Simulation summary

| formula | space group | case | theory | isomer shift against Ir metal (Ir) [mm/s] |
|---|---|---|---|---|
| TiNiIrZn | No. 119 | 193Ir Mössbauer resonance | DFT (r2SCAN) | 0.94 |
| IrWSe₄ | No. 8 | 193Ir Mössbauer resonance | r²SCAN+rVV10 | -0.61 |
| Zr6IrAu | I4/mmm | 193Ir Mössbauer spectrum | DFT (r2SCAN) | 1.90 |
| SrIrSn2 | P21/m | 193Ir Mössbauer spectrum | DFT (r2SCAN) | 0.13 |
| BaIr₂Zn₂B | No. 123 | 193Ir Mössbauer resonance | DFT (r2SCAN) | -0.23 |
| CrGeIrO₆ | No. 102 | 193Ir Mössbauer resonance | DFT (r2SCAN) | -0.39 |
| SrIr₂Ga₉ | No. 191 | 193Ir Mössbauer resonance | DFT (r2SCAN) | 0.28 |
| Sc₂Ir₃Si | No. 166 | 193Ir Mössbauer resonance | DFT (r2SCAN) | 0.71 |